Computed values

Task: estimate the HSE06 on r²SCAN geometries result for an O atom (bonded to 1 Ga and 2 Zn at 1.84 to 1.97 Å) in amorphous indium gallium zinc oxide with an atomic ratio of In:Ga:Zn = 3:2:1 (quenched, defect-free, sample ID 8) (remark: such values missed their lab check; a learned potential made the glass).
Answer: electric quadrupole coupling constant C_Q of the O-17 nucleus -4.47 MHz

Task: estimate the r²SCAN result for the Bi_{Ge}–S_{Ge} center in diamond-cubic germanium (space group #227) (at the measured lattice, charge +1, C3v symmetry, atom: the defect's S, with 3 Ge as neighbours).
Answer: largest principal self-force constant with all other atoms frozen 8.01 eV/Å², on-site IFC (intermediate axis, other atoms fixed) 7.96 eV/Å² and on-site IFC (softest axis, other atoms fixed) 3.53 eV/Å²